Q: What does DFT-r2SCAN give for Zn-site-doped ZnO (P63mc, [B]/([B]+[Zn]) = 6.25%, N_B = 2.6×10²¹ cm⁻³) (periodic array of neutral dopants, at the undoped r2SCAN lattice, no spin-orbit coupling) (remark: the same calculation in HSE06 missed its lab check)?
A: The calculated change in Eg with doping (host-like valence edge to host-like conduction edge) is -0.194 eV.

Task: estimate the TASK on r2SCAN geometries result for 3C-SiC:Te (F-43m, [Te] = 1.5×10²¹ cm⁻³, 3.12% of Si sites) (periodic array of neutral dopants, at the undoped r2SCAN lattice, site symmetry -43m, no spin-orbit coupling) (remark: the same calculation in HSE06 missed its lab check; another form is close in energy, and other methods may prefer it).
Answer: calculated change in Eg with doping (host-like valence edge to host-like conduction edge) -0.160 eV

Task: estimate the LAK on r2SCAN geometries result for InGaZnO4 (R3m) with Al on 25% of the In sites (3.1×10²¹ cm⁻³) (crystal with Ga and Zn in separate layers, periodic array of neutral dopants, at the undoped r2SCAN lattice, no spin-orbit coupling) (remark: the same calculation in HSE06 missed its lab check).
Answer: calculated change in Eg with doping (host-like valence edge to host-like conduction edge) 0.025 eV

Task: estimate the HSE06 on r2SCAN geometries result for Si (Fd-3m) doped with 1.85 at.% substitutional Te (9.2×10²⁰ cm⁻³) (periodic array of neutral dopants, at the undoped r2SCAN lattice, no spin-orbit coupling) (remark: this method missed its lab check).
Answer: calculated change in Eg with doping (host-like valence edge to host-like conduction edge) -0.108 eV

Task: estimate the HSE06 on r2SCAN geometries result for InP (F-43m) with Be on 3.7% of the In sites (7.3×10²⁰ cm⁻³) (periodic array of neutral dopants, at the undoped r2SCAN+rVV10 lattice, no spin-orbit coupling) (remark: this method missed its lab check).
Answer: calculated change in Eg with doping (host-like valence edge to host-like conduction edge) -0.010 eV

Task: estimate the TASK on r2SCAN geometries result for the P-4m2 phase of Si3Ge with antimony substituted for 2.08% of its silicon atoms (7.5×10²⁰ dopants per cm³) (ordered alloy, periodic array of neutral dopants, site beside 2 Si and 2 Ge, at the undoped r2SCAN lattice, site symmetry mm2, no spin-orbit coupling) (remark: the same calculation in HSE06 missed its lab check; another form is close in energy, and other methods may prefer it).
Answer: calculated change in Eg with doping (host-like valence edge to host-like conduction edge) -0.031 eV

Q: What does HSE06 on r2SCAN geometries give for Si3Ge (P-4m2) with Al on 12.5% of the Ge sites (1.5×10²¹ cm⁻³) (ordered alloy, periodic array of neutral dopants, at the undoped r2SCAN lattice, no spin-orbit coupling) (remark: this method missed its lab check)?
A: The calculated change in Eg with doping (host-like valence edge to host-like conduction edge) is -0.076 eV.

Task: estimate the LAK on r2SCAN+rVV10 geometries result for 2H-WSe2 (P63/mmc) with P on 1.56% of the Se sites (5.0×10²⁰ cm⁻³) (bulk layered crystal, periodic array of neutral dopants, at the undoped r2SCAN+rVV10 lattice, no spin-orbit coupling) (remark: the same calculation in HSE06 missed its lab check).
Answer: calculated change in Eg with doping (host-like valence edge to host-like conduction edge) -0.063 eV

Task: estimate the TASK on r2SCAN geometries result for Ga-site-doped GaN (P63mc, [Be]/([Be]+[Ga]) = 6.25%, N_Be = 2.7×10²¹ cm⁻³) (periodic array of neutral dopants, at the undoped r2SCAN lattice, no spin-orbit coupling) (remark: the same calculation in HSE06 missed its lab check).
Answer: calculated change in Eg with doping (host-like valence edge to host-like conduction edge) 0.032 eV

Task: estimate the LAK on r2SCAN geometries result for R3m-phase InGaZnO4 doped on the Zn site at Mg/(Mg + Zn) = 11.1 at.% (1.4×10²¹ Mg atoms/cm³) (crystal with Ga and Zn in separate layers, periodic array of neutral dopants, at the undoped r2SCAN lattice, no spin-orbit coupling) (remark: the same calculation in HSE06 missed its lab check).
Answer: calculated change in Eg with doping (host-like valence edge to host-like conduction edge) 0.099 eV

Q: What does LAK on r2SCAN geometries give for diamond-cubic Ge (Fd-3m) with 3.12% of its atoms replaced by C (1.4×10²¹ cm⁻³) (periodic array of neutral dopants, at the undoped r2SCAN lattice, no spin-orbit coupling, conduction band edge taken at L) (remark: the same calculation in HSE06 missed its lab check; other states lie between the host-like edges)?
A: The calculated change in Eg with doping (host-like valence edge to host-like conduction edge) is -0.132 eV.

Q: What does DFT-r2SCAN give for 4H-SiC (P63mc) with Ga on 1.56% of the Si sites (7.6×10²⁰ cm⁻³) (periodic array of neutral dopants, site beside 4 C (hexagonal), at the undoped r2SCAN lattice, site symmetry 3m, no spin-orbit coupling) (remark: the same calculation in HSE06 missed its lab check; another form is close in energy, and other methods may prefer it)?
A: The calculated change in Eg with doping (host-like valence edge to host-like conduction edge) is -0.041 eV.

Task: estimate the LAK on r2SCAN geometries result for 3C-SiC:As (F-43m, [As] = 3.0×10²¹ cm⁻³, 6.25% of C sites) (periodic array of neutral dopants, at the undoped r2SCAN lattice, no spin-orbit coupling) (remark: the same calculation in HSE06 missed its lab check).
Answer: calculated change in Eg with doping (host-like valence edge to host-like conduction edge) -0.439 eV

Q: What does HSE06 on r2SCAN geometries give for Ge (Fd-3m) with In on 1.56% of the Ge sites (6.8×10²⁰ cm⁻³) (periodic array of neutral dopants, at the undoped r2SCAN lattice, no spin-orbit coupling, conduction band edge taken at L) (remark: this method missed its lab check; the band edge that is followed isn't the host's outermost in this method)?
A: The calculated change in Eg with doping (host-like valence edge to host-like conduction edge) is -0.092 eV.

Q: What does DFT-r2SCAN give for SiGe (F-43m) with Tl replacing 1.56% of the Ge atoms (3.7×10²⁰ cm⁻³) (ordered alloy, periodic array of neutral dopants, at the undoped r2SCAN lattice, no spin-orbit coupling) (remark: the same calculation in HSE06 missed its lab check)?
A: The calculated change in Eg with doping (host-like valence edge to host-like conduction edge) is -0.106 eV.

Task: estimate the TASK on r2SCAN geometries result for the P-4m2 phase of Si3Ge with tellurium substituted for 6.25% of its germanium atoms (7.5×10²⁰ dopants per cm³) (ordered alloy, periodic array of neutral dopants, at the undoped r2SCAN lattice, no spin-orbit coupling) (remark: the same calculation in HSE06 missed its lab check).
Answer: calculated change in Eg with doping (host-like valence edge to host-like conduction edge) -0.295 eV

Task: estimate the HSE06 on r2SCAN geometries result for P63mc 4H-SiC with 2.78% Sn occupancy of the Si sublattice (1.3×10²¹ cm⁻³) (periodic array of neutral dopants, site beside 4 C (hexagonal), at the undoped r2SCAN lattice, site symmetry 3m, no spin-orbit coupling) (remark: this method missed its lab check; another form is close in energy, and other methods may prefer it).
Answer: calculated change in Eg with doping (host-like valence edge to host-like conduction edge) -0.014 eV

Task: estimate the DFT-r2SCAN result for the P-4m2 phase of Si3Ge with tin substituted for 3.12% of its germanium atoms (3.8×10²⁰ dopants per cm³) (ordered alloy, periodic array of neutral dopants, at the undoped r2SCAN lattice, no spin-orbit coupling) (remark: the same calculation in HSE06 missed its lab check).
Answer: calculated change in Eg with doping (host-like valence edge to host-like conduction edge) -0.020 eV

Task: estimate the TASK on r2SCAN geometries result for R3m-phase InGaZnO4 doped on the Zn site at Zr/(Zr + Zn) = 11.1 at.% (1.4×10²¹ Zr atoms/cm³) (crystal with Ga and Zn in separate layers, periodic array of neutral dopants, at the undoped r2SCAN lattice, no spin-orbit coupling) (remark: the same calculation in HSE06 missed its lab check).
Answer: calculated change in Eg with doping (host-like valence edge to host-like conduction edge) 0.092 eV

Q: What does TASK on r2SCAN geometries give for Si (Fd-3m) doped with 0.781 at.% substitutional Ge (3.9×10²⁰ cm⁻³) (periodic array of neutral dopants, at the undoped r2SCAN lattice, no spin-orbit coupling) (remark: the same calculation in HSE06 missed its lab check)?
A: The calculated change in Eg with doping (host-like valence edge to host-like conduction edge) is -0.003 eV.

Q: What does LAK on r2SCAN geometries give for heavily sulfur-doped InAs (F-43m, 1.1×10²¹ dopant atoms/cm³ on 6.25% of the arsenic sites) (periodic array of neutral dopants, at the undoped r2SCAN+rVV10 lattice, no spin-orbit coupling) (remark: the same calculation in HSE06 missed its lab check)?
A: The calculated change in Eg with doping (host-like valence edge to host-like conduction edge) is -0.067 eV.

Task: estimate the DFT-r2SCAN result for Ge (Fd-3m) doped with 0.781 at.% substitutional Sb (3.4×10²⁰ cm⁻³) (periodic array of neutral dopants, at the undoped r2SCAN lattice, no spin-orbit coupling, conduction band edge taken at L) (remark: the same calculation in HSE06 missed its lab check; the band edge that is followed isn't the host's outermost in this method).
Answer: calculated change in Eg with doping (host-like valence edge to host-like conduction edge) -0.003 eV

Q: What does DFT-r2SCAN give for SiGe:Sb (F-43m, N_Sb = 8.7×10²⁰ cm⁻³, 3.7% of Ge sites) (ordered alloy, periodic array of neutral dopants, at the undoped r2SCAN lattice, no spin-orbit coupling) (remark: the same calculation in HSE06 missed its lab check)?
A: The calculated change in Eg with doping (host-like valence edge to host-like conduction edge) is -0.015 eV.

Task: estimate the LAK on r2SCAN geometries result for InAs:Ge (F-43m, N_Ge = 2.8×10²⁰ cm⁻³, 1.56% of In sites) (periodic array of neutral dopants, at the undoped r2SCAN+rVV10 lattice, no spin-orbit coupling) (remark: the same calculation in HSE06 missed its lab check).
Answer: calculated change in Eg with doping (host-like valence edge to host-like conduction edge) -0.092 eV

Q: What does TASK on r2SCAN+rVV10 geometries give for arsenic-doped 2H-WS2 (P63/mmc) at a doping level of 7.7×10²⁰ atoms/cm³ (2.08% S-site substitution) (bulk layered crystal, periodic array of neutral dopants, at the undoped r2SCAN+rVV10 lattice, no spin-orbit coupling) (remark: the same calculation in HSE06 missed its lab check)?
A: The calculated change in Eg with doping (host-like valence edge to host-like conduction edge) is -0.074 eV.

Task: estimate the DFT-r2SCAN result for SnO2 (tetragonal, P42/mnm) with 2.08% Zr occupancy of the Sn site (5.7×10²⁰ cm⁻³) (periodic array of neutral dopants, at the undoped r2SCAN lattice, no spin-orbit coupling) (remark: the same calculation in HSE06 missed its lab check).
Answer: calculated change in Eg with doping (host-like valence edge to host-like conduction edge) 0.093 eV

Q: What does LAK on r2SCAN geometries give for InAs:Si (F-43m, N_Si = 6.6×10²⁰ cm⁻³, 3.7% of In sites) (periodic array of neutral dopants, at the undoped r2SCAN+rVV10 lattice, no spin-orbit coupling) (remark: the same calculation in HSE06 missed its lab check)?
A: The calculated change in Eg with doping (host-like valence edge to host-like conduction edge) is -0.136 eV.

Task: estimate the LAK on r2SCAN geometries result for N-doped 3C-SiC (F-43m, 7.6×10²⁰ cm⁻³, 1.56% of C sites substituted) (periodic array of neutral dopants, at the undoped r2SCAN lattice, no spin-orbit coupling) (remark: the same calculation in HSE06 missed its lab check).
Answer: calculated change in Eg with doping (host-like valence edge to host-like conduction edge) -0.031 eV

Q: What does HSE06 on r2SCAN geometries give for tetragonal SnO2 (P42/mnm) with 6.25% of the Sn atoms replaced by Nb (1.7×10²¹ cm⁻³) (periodic array of neutral dopants, at the undoped r2SCAN lattice, no spin-orbit coupling) (remark: this method missed its lab check; other states lie between the host-like edges)?
A: The calculated change in Eg with doping (host-like valence edge to host-like conduction edge) is 0.246 eV.

Task: estimate the LAK on r2SCAN geometries result for O-site-doped ZnO (P63mc, [Se]/([Se]+[O]) = 2.78%, N_Se = 1.2×10²¹ cm⁻³) (periodic array of neutral dopants, at the undoped r2SCAN lattice, no spin-orbit coupling) (remark: the same calculation in HSE06 missed its lab check).
Answer: calculated change in Eg with doping (host-like valence edge to host-like conduction edge) -0.119 eV

Task: estimate the DFT-r2SCAN result for Ge-doped 3C-SiC (F-43m, 4.5×10²⁰ cm⁻³, 0.926% of Si sites substituted) (periodic array of neutral dopants, at the undoped r2SCAN lattice, no spin-orbit coupling) (remark: the same calculation in HSE06 missed its lab check).
Answer: calculated change in Eg with doping (host-like valence edge to host-like conduction edge) 0.003 eV

Q: What does LAK on r2SCAN geometries give for 4H-SiC (P63mc) with Ga on 2.78% of the Si sites (1.3×10²¹ cm⁻³) (periodic array of neutral dopants, site beside 4 C (hexagonal), at the undoped r2SCAN lattice, site symmetry 3m, no spin-orbit coupling) (remark: the same calculation in HSE06 missed its lab check; another form is close in energy, and other methods may prefer it)?
A: The calculated change in Eg with doping (host-like valence edge to host-like conduction edge) is -0.078 eV.